alpha-silver aluminium oxide
functional: r2SCAN
ω$_{LO}$,max: 820 cm-1

MgCuP (space group Pnma, orthorhombic)
functional: r2SCAN
ω$_{LO}$,max: 358 cm-1

Y$_2$ZnS$_4$ (space group Pnma, orthorhombic)
functional: r2SCAN
ω$_{LO}$,max: 377 cm-1

ZnCrRhO$_4$ (space group Imma, orthorhombic)
functional: r2SCAN+U and HSE06
ω$_{LO}$,max: 686 cm-1

LiBeP (space group P4/nmm, tetragonal)
functional: r2SCAN
ω$_{LO}$,max: 638 cm-1

RuO(SO$_4$) (space group C2/c, monoclinic)
functional: r2SCAN and HSE06
ω$_{LO}$,max: 1210 cm-1

CuNiP$_2$O$_7$ (space group C2, monoclinic)
functional: r2SCAN+U and HSE06
ω$_{LO}$,max: 1259 cm-1

ScCrS$_3$ (space group R$\bar{3}$, rhombohedral)
functional: r2SCAN and HSE06
ω$_{LO}$,max: 405 cm-1

Mg$_4$NiO$_5$ (space group C2/m, monoclinic)
functional: r2SCAN+U and HSE06
ω$_{LO}$,max: 701 cm-1

InSe$_3$ (space group P1, triclinic)
functional: r2SCAN and r2SCAN+rVV10
ω$_{LO}$,max: 251 cm-1

bismuth tellurium iodide (space group P3m1, trigonal)
functional: r2SCAN and r2SCAN+rVV10
ω$_{LO}$,max: 156 cm-1

silver(II) trifluoromethanesulfonate (space group P$\bar{1}$, triclinic)
functional: r2SCAN+rVV10 and HSE06
ω$_{LO}$,max: 1317 cm-1